Simulation summary

Pt2Pd8Sn [C2/m], (001) surface, 11.9 Å film by r²SCAN+rVV10 -> E_vac − EF 4.99 eV
orthorhombic SnSi₄C₃Ge₂ [Imm2], sheet, layer count 2 by rev-vdW-DF2 (remark: doubtful) -> E_vac − EF 4.31 eV
RhNiAl2, (110) film, about 12 Å thick by SOGGA -> E_vac − EF 4.86 eV
Sr₂Rh, (111) film, ~8 Å thick, outermost Sr replaced by La by DFT-HSE06 -> E_vac − EF 2.69 eV
(110) orthorhombic MoPt₃ surface [Pmmm], 4.5 Å thick film by DFT-PBEsol -> E_vac − EF 5.45 eV
Ge₄C, (11-20) film, ≈7-Å-thick layer, film plane {110} in the underlying cubic frame, outermost Ge exchanged for Si by DFT-HSE06 -> E_vac − EF 4.98 eV
(100) tetragonal YCo₂Ga₂ surface [P4/nmm], 6.0 Å thick film by DFT-HSE06 -> E_vac − EF 4.01 eV
(110) orthorhombic CsVSe₃ surface [C222₁], 19.4 Å thick film by DFT-PBEsol -> E_vac − EF 3.76 eV
MnB [Cmcm], (001) surface, 13.2 Å film by DFT (LDA) -> E_vac − EF 4.42 eV
(110) tetragonal Zr₃Ti₂Zn surface [P4/mmm], 8.6 Å thick film by DFT (LDA) -> E_vac − EF 4.09 eV
Ru₂Rh₂NiAl₅, (110) film, ca. 8 Å thick by DFT-r2SCAN -> E_vac − EF 4.79 eV
(100) orthorhombic Zr₅FePt₂ surface [Pbam], 10.7 Å thick film by DFT-HSE06 -> E_vac − EF 3.02 eV